Hf3N4 (C2/m), -0.75% biaxial strain in the (001) plane | r²SCAN (remark: without LO-TO splitting) | ω_max(Γ) 773 cm-1
BiCdF6Rb (P312) | r²SCAN (remark: doubtful: two programs disagree under PBEsol) | lattice parameter c 5.702 Å
Mo2O8W (P-3m1), -1.5% (0001) biaxial strain | vdW-DF-cx | volume per atom 15 Å³/atom
GeN8Sc6Zn (P-42m) | GGA-PBEsol (remark: without LO-TO splitting) | ω_max(Γ) 686 cm-1
Mg3O5Zn2 (R-3m) | r²SCAN (remark: without LO-TO splitting) | ω_max(Γ) 670 cm-1
Co2Mo (Immm) | PET-OMat-S (machine-learned potential) | volume per atom 12 Å³/atom
CdGe2I6 (C2/m) | SCAN+rVV10 | volume per atom 36 Å³/atom
Ag2Al3Sc (P6/mmm) | r2SCAN-L | D(E) averaged from about 0.2 eV below to about 0.2 eV above EF 0.289 states/eV per atom
AgTe2Y (C2/m) | GGA-PBEsol (remark: doubtful: it relaxed to a cell whose proportions differ from the given one's by over 8%) | formation energy from the elements -0.9 eV per atom
Br4ClIn3Na2 (C2/m) | r²SCAN | density 3.962 g/cm3 | mean nearest-neighbour distance 3.007 Å | cell parameter a 14.45 Å | length of lattice vector b 4.394 Å | lattice parameter c 11.47 Å | β (conventional cell) 120.9 °
S5SeSn3 (R3), uniaxially strained by -2.25% along [11-20], zero transverse strain | DSH | calculated Eg (direct) 2.463 eV
FHOZn (Pnma) | HSE | calculated Eg (direct) 4.762 eV
Ag2CaZn2 (I4/mmm) | SevenNet-l3i5 (machine-learned potential) | lowest zone-center optical phonon frequency (negative if imaginary) 70.26 cm-1
C3OTa4 (Pm-3m) | GGA-PBEsol | formation energy from the elements -0.8 eV per atom
Sc3Sn (P63/mmc) | HSE | D(E) averaged from about 0.2 eV below to about 0.2 eV above EF 1.168 states/eV per atom
Ge9Sn5 (R3m) | GGA-PBEsol | formation energy from the elements 0.0 eV per atom